DFT results

Formula; Space group; Case; Theory; Remark; Result
amorphous mixed oxide of indium, gallium and zinc in the atomic proportions 2:1:1; -; "O atom (bonded to 4 In; 2.60 Å from the defect) at interstitial H (charge +1; as a hydroxyl; nearest metals In at 2.5 Å, In at 2.5 Å, Ga at 2.5 Å, Ga at 2.5 Å and In at 2.9 Å)"; DFT (r2SCAN); "not checked against measurements; a learned potential made the glass; without the cell's charged background, about 0.2 eV higher per unit of positive charge; with the core hole its sign may differ"; "initial-state O 1s binding energy relative to the average for oxygen in the defect-free film 0.00 eV; initial-state contribution to the O 1s binding energy shift, referenced to the same atom with no defect present 0.01 eV"
hexagonal Ti2AlC; P63/mmc; Ar at a vacancy trap on the C sublattice, Ar coordinated by 6 Ti, vacancy formation energy included, Ar referenced to Ar gas and removed C to elemental C; PBEsol on rescaled r2SCAN geometries; not checked against measurements; "solution energy E_sol excluding zero-point energy 8.01 eV; solution energy including r2SCAN zero-point energy 8.07 eV"
zinc selenide (ZnSe); -; Al-on-Zn substitution complexed with a Li-on-Zn substitution, charge 0, Cs symmetry, local vibrational mode: the highest of 6, mainly a stretch of Se-Li; RPBE at r2SCAN's lattice; -; harmonic mode frequency ω (64-site supercell, Brillouin zone sampled at one point) 428 1/cm
aluminum nitride (AlN); -; Pt-on-Al substitution, charge -1, spin 1, about Cs symmetry, nucleus: Al with 4 N at 1.85 to 1.91 Å, 3.03 Å from the atom with the most spin; DD-PBE0 on HSE06 geometries; -; "²⁷Al C_Q -4.69 MHz; ∫(ρ↑ − ρ↓) dV over the atom's Voronoi cell 0.004 electrons"
*HCOOH → *CHOH + *O on Mo(110) predosed with iodine to 5.3 atoms nm⁻²; -; 1.12 nm² of surface per periodic cell; harmonic transition-state theory on RPBE//rev-vdW-DF2; -; log10 k_b (s⁻¹ per site, unit coverages) at 300 °C 3.5
aqueous-phase oxidation of SiF-Si at its Si-Si bond (corner site, H-passivated Si10 cluster, (111) model) by H2O2 with HF; -; 1 mol dm⁻³ preassociated etchant, 3 further water molecules treated explicitly, oxidation in more than one elementary step; ωB97M-V/SMD//B3LYP-D4; "this method missed its lab check; the change with temperature is unreliable"; "free energy of activation ΔG_act (80 °C, max. rise from reactants or any prior minimum) 96.1 kJ mol⁻¹; log10 k (Eyring, per bond, k in s⁻¹, 80 °C, 1 M preassociated etchant) -1.4"
one H trapped in an O vacancy in amorphous SnO2; -; E_F = E_CBM, μ referenced to ½O2 and ½H2; hybrid DFT (HSE06); "a learned potential made the glass; not checked against measurements; some of its traps are shallow in r2SCAN, and may ionise in a larger cell; at some sites another trap is over 1 eV lower"; standard deviation of the defect formation energy across sites (q = -1) 0.86 eV
IGZO (InGaZnO4); -; O primary knock-on atom (PKA), layered, Ga/Zn-ordered structure, axes b < a < c, bonded to 3 In and 1 Zn, 182-atom cell at 0 K, kicked along [-0.74 1 -0.52], 51° from pointing at a bonded neighbour, on a line that passes 0.7 Å from the Ga atom 3.8 Å ahead; r2SCAN molecular dynamics; "not checked against measurements; may depend on the k-points and the cell's size"; stored energy of the relaxed damage for a recoil energy of 17.2 eV 5.89 eV
initially bare Au(100), after adsorbing 0.7 Cl per nm²; -; 1.34 nm² cell; rev-vdW-DF2//r2SCAN+rVV10; r2SCAN+rVV10 missed its lab check on level shifts; "E_vac − E_F 5.51 eV; work function change relative to the unmodified surface 0.20 eV"
SiCl4 adsorbed on Si-terminated IrSi(011) (axes b < a < c) precovered with 2.5 CH2CHCH2 per nm²; -; 1.57 nm² of surface per periodic cell; r2SCAN+rVV10//rev-vdW-DF2; the same calculation in rev-vdW-DF2 missed its lab check on clean surfaces; "surface binding energy of the adsorbate, E_b (negative if bound) -0.43 eV; shift in adsorption energy vs. the clean surface (positive if weaker) 0.09 eV"
otherwise H-covered diamond(111); -; "reaction SiH3* → SiH2* + H* (decomposition of an adsorbed fragment; the group's H moves to a surface C atom that is two bonds from its site) at two neighbouring top atoms (C-SiH3 and bare C), 0.88 nm² cell"; transition-state theory on r2SCAN+rVV10; this method missed its lab check on barriers; "common logarithm of the barrier-crossing rate coefficient in s⁻¹ at 700 °C 10.5; common logarithm of the barrier-crossing rate coefficient in s⁻¹ at 900 °C 10.9; common logarithm of the barrier-crossing rate coefficient in s⁻¹ at 1100 °C 11.2"
low-cristobalite SiO2(101) carrying 4.9 single (Q³) SiOH groups per 100 Å²; -; reaction O-H* + SiH3(NEt2) → O-SiH3* + HNEt2 (first ligand exchange), calculated in a cell of 1.63 square nanometers; HSE06-D3(BJ)//r2SCAN+rVV10; -; "computed HOMO–LUMO gap of the thin slab before reaction (including surface states) 7.75 eV; vacuum-referenced highest occupied level of the unreacted slab -9.19 eV; pre-reaction slab LUMO (vs. vacuum) -1.44 eV; computed thin-slab band gap with surface states for the activated complex 6.65 eV; computed final-state band gap E_g of the thin slab (with surface states, without any gas-phase product) 7.59 eV; position of the slab's highest filled level on the vacuum scale following the reaction and release of any volatile product -8.89 eV"
NH2 on clean α-Al2O3(1-102); -; molecular adsorption, coverage 0.82 nm⁻²; HSE06-D3//r2SCAN+rVV10; not checked against measurements; adsorption energy, negative when adsorption is favourable -1.48 eV
amorphous Ga-Zn oxide (Ga:Zn = 5:1); -; "O atom (bonded to 4 Ga; 2.78 Å from the defect) at an O vacancy holding one H (charge +1; as H on metal; the missing O was bonded to 3 Ga; nearest metals Ga at 1.7 Å, Ga at 2.3 Å, Ga at 2.5 Å, Ga at 2.9 Å and Ga at 3.3 Å)"; DFT (r2SCAN); "such values missed their lab check; a learned potential made the glass"; "nuclear quadrupole coupling constant C_Q of ¹⁷O -2.41 MHz; asymmetry η_Q of the quadrupole coupling tensor 0.61"
substitutional Al on the Si site with added H near the SiO2/4H-SiC{0001} interface; -; 3.2 Å inside 4H-SiC from interface 1, SiO2/4H-SiC on the (0001) Si face; hybrid DFT (HSE06); one site in one model; integrated spin density in charge state 0 0.00 μ_B
bare β-Si3N4(0001); -; "O atom (in C5MoO5; bonded to C, and to Si of the surface; O-C 1.35 Å, O-surface Si 1.66 Å) of reacted Mo(CO)6 (split into C5MoO5 (on N and Si) and CO (on N and Si)), coverage 0.67 per nm²"; HSE06 ΔSCF on r2SCAN+rVV10 geometries; "its lab check passed, but had no case like this; the surface is metastable, as it has a lower form; other products may be lower"; O 1s core ionization energy (relative to the vacuum level of the surface with no adsorbate, calibrated using one experimental peak) 538.20 eV
amorphous In-Ga oxide (In:Ga = 3:1); -; O atom (neighbours In at 2.11 Å (which has 6 O), In at 2.12 Å (6 O), In at 2.14 Å (6 O), In at 2.34 Å (6 O)), defect-free, quenched sample 3, 1 eV broadening, energy scale calibrated to ZnO's measured peak; r2SCAN with a full core hole; "not checked against measurements; a learned potential made the glass"; "cross section at the 1st of 3 maxima in the O K-edge NEXAFS spectrum 0.98 Mb; O K-edge XAS peak cross-section (peak 2 of 3) 0.74 Mb; oxygen K-edge X-ray absorption cross section at peak 3 of 3 0.93 Mb"
Al-terminated Al3Ti(110) with subsurface interstitial N; -; 4 N adatoms per cell (5.7 nm⁻²), the most weakly bound one moved to its preferred site between 2.15 and 5 Å deep while the rest remain adsorbed; rev-vdW-DF2; -; "maximum host displacement Δr_max due to all N atoms in the cell 0.63 Å; host-lattice strain energy per cell due to all N atoms 1.85 eV"
Ga on Ti's site in amorphous TiB2; -; mean over sites; RPBE on r2SCAN geometries; "not checked against measurements; a learned potential made the glass; some hops differ from the host atom's; sites were chosen for an easy hop of the host's atom"; impurity–vacancy binding energy with a neighboring V_Ti (positive values mean attraction) 0.23 eV
O-deficient, Mg-doped monoclinic HfO2 (P21/c), 6.25% of cation sites holding Mg and 3.12% of O sites empty for charge neutrality; -; on a (111) polar-phase template at 0% epitaxial strain, in its own energetically favored orientation, one Hf30Mg2O62 quasirandom configuration; HSE06 on r2SCAN+rVV10 geometries; "not checked against measurements; the monoclinic phase is strongly distorted"; "highest occupied level relative to that of the polar Pca2_1 film, aligned at the anions -0.13 eV; conduction-band offset relative to the polar Pca21 film (anion-aligned) 0.00 eV"
non-crystalline Ga-Zn oxide of metal composition Ga:Zn = 1:5; -; "O atom (of a hydroxyl; neighbours Zn at 1.94 Å (which has 4 O), Zn at 2.01 Å (4 O), Zn at 2.10 Å (4 O); H at 0.994 Å; 0.99 Å from the defect) at interstitial H (charge +1; as a hydroxyl; nearest metals Zn at 2.5 Å, Ga at 2.5 Å, Zn at 2.5 Å, Zn at 2.6 Å and Zn at 2.7 Å), broadening = 1 eV, energy calibrated to expt. ZnO peak"; LAK with a full core hole on r2SCAN geometries; "not checked against measurements; a learned potential made the glass"; "cross section at the 1st of 3 maxima in the O K-edge NEXAFS spectrum 0.82 Mb; O K-edge XAS peak cross-section (peak 2 of 3) 1.37 Mb; oxygen K-edge X-ray absorption cross section at peak 3 of 3 0.44 Mb"
non-crystalline Ga-Zn oxide of metal composition Ga:Zn = 1:1; -; "O atom (bonded to 2 Ga and 1 Zn; 3.09 Å from the defect) at an O vacancy holding one H (charge +1; as H on metal; the missing O was bonded to 1 Ga and 3 Zn; nearest metals Zn at 1.9 Å, Zn at 1.9 Å, Ga at 2.0 Å, Zn at 2.4 Å and Zn at 3.7 Å)"; LAK on r2SCAN geometries; "such values missed their lab check; a learned potential made the glass"; nuclear quadrupole coupling constant C_Q of ¹⁷O 5.92 MHz
tetragonal BaTiO3; P4mm; Rh on Ba's site; DFT (r2SCAN); the perfect host is probably unstable at 0 K; "nearest-neighbour distance d_NN of Rh (neighbour: O), charge +3 1.92 Å; displacement of Rh from the lattice site in charge state +3 1.04 Å; nearest-neighbour distance d_NN of Rh (neighbour: O), charge +2 1.91 Å; displacement of Rh from the lattice site in charge state +2 1.02 Å; nearest-neighbour distance d_NN of Rh (neighbour: O), charge +1 1.92 Å; displacement of Rh from the lattice site in charge state +1 1.01 Å"
aqueous oxidation of the Si-B bond of SiF3-BH3⁻ (a cluster model of boron-doped silicon) by peracetic acid; -; 3 additional explicit water molecules, 1 M etchant, stepwise oxidation; ωB97M-V/C-PCM//B3LYP-D4; this method missed its lab check; "free energy of activation ΔG_act (25 °C, max. rise from reactants or any prior minimum) 125.5 kJ mol⁻¹; lg(k/s⁻¹) per bond from Eyring theory at 25 °C and c(etchant) = 1 mol/L -9.2"
(001)-oriented polar orthorhombic HfO2 (space group Pca2_1) between short-circuited (110)-oriented molybdenum electrodes; -; 8 cation planes thick, bcc Mo strained to fit the film, abrupt single-domain model, polarization counted from cubic fluorite, with 1/2 O added for each outermost cation at its top interface, polarized away from the top interface; PBEsol on r2SCAN+rVV10 geometries; not checked against measurements; normal component of the electric field within the film (negative if directed against the polarisation) 3.4 MV/cm
bare Co(0001) surface; -; "Cl atom (bonded to 3 Co of the surface; one of 2 alike) of the adsorbed product of the step SiH2Cl* → SiH2* + Cl* (earlier: SiH2Cl2 dissociates at its bond to Cl), at a coverage of 1.19/nm²"; RPBE ΔSCF on r2SCAN+rVV10 geometries; "not checked against measurements; the product may have lower forms"; ΔBE(Cl 2p3/2) vs. Cl bonded to Si in SiH2Cl2(g) (adsorbate-free surface work function Φ added) -2.95 eV
amorphous mixed oxide of indium, gallium and zinc in the atomic proportions 3:2:1; -; "O vacancy with one H 3.4 Å away (charge 0; as H on metal; the missing O was bonded to 1 Ga and 3 Zn; the metals nearest to the vacant site are Zn at 1.7 Å, Ga at 1.8 Å, Zn at 2.0 Å, In at 3.2 Å and Ga at 3.5 Å)"; HSE06 on r2SCAN geometries; "not checked against measurements; a learned potential made the glass; this form is never the stable one in HSE06"; "rms width of the whole ESR spectrum from In, Ga and H hyperfine coupling 68.2 mT; overall ESR hyperfine broadening from In, Ga and H nuclei (standard deviation σ, single dominant nucleus excluded) 6.4 mT; unpaired-spin participation ratio relative to the cell size (about 170 atoms) 0.037"
(001) surface of monoclinic HfO2, hydroxylated with 7.6 bridging OH per nm²; -; "reaction O-H* + O-AlMe2* → (O)2AlMe* + CH4 (later ligand exchange; following O-H* + AlMe3 → O-AlMe2* + CH4; the grafted Al is bonded to two O and one OH of the surface), calculated in a cell of 1.06 square nanometers"; HSE06-D3(BJ)//r2SCAN+rVV10; r2SCAN+rVV10 missed its lab check on barriers; energy barrier 0.71 eV
W substituting for Al at the Al3Sc(111)/Ta-terminated WC-type TaN(0001) coincidence interface; -; solute coverage 1 atom per 0.87 nm², 1:4 coincidence cell, 0° rotation, TaN strained -1.6% and -1.6%; DFT (r2SCAN); "this method missed its lab check; an idealized interface, with no sites tried inside the TaN; the host has moments that may be an artifact; the conductor would break within itself first"; "effect of solute on work of separation, per solute atom, Rice-Wang (positive = cohesion-enhancing, negative = embrittling), Al3Sc-side fracture surface carrying the solute 0.04 eV; ΔW_sep/A, solute on the Al3Sc fracture surface 0.01 J/m^2"
interstitial H atom beneath the Ru(10-11) surface; -; weakest-bound of 7 H_ads per cell (10.6 nm⁻²) taken to its lowest-energy H_sub site ≤ 2.15 Å deep, the rest remaining H_ads; rev-vdW-DF2; -; "maximum host displacement Δr_max due to all H atoms in the cell 0.11 Å; host-lattice strain energy per cell due to all H atoms 0.30 eV"
pristine monoclinic ZrO2(-111); -; "C atom (in C12H29N3Ta; bonded to 3 H and C; C-C 1.52 Å; one of 6 alike) of reacted Ta(NtBu)(NEt2)3 (split into C12H29N3Ta (on O and Zr) and C4H10N (on Zr)), at a coverage of 0.56/nm²"; r2SCAN+rVV10; other products may be lower; "d(C–H) 1.09 Å; height relative to the topmost heavy atom of the surface before adsorption 3.0 Å"
HCHO* → HCO* + H* on Rh(111) precovered with 3.0 PF3/nm²; -; 1.01 nm² of surface per periodic cell; RPBE//rev-vdW-DF2; -; "forward activation barrier from the adsorbed reactant 0.19 eV; activation energy of the reverse reaction from the separately adsorbed products 0.63 eV; difference in gas-referenced transition-state energy between the covered and clean surfaces (covered − clean) 0.12 eV"